DFT results

We ran PBEsol on Si: silicon with 3 B and 1 Ga added, and 3 Si removed, structure 80f121 and found that its ΔE vs. initial structure is -0.68 eV.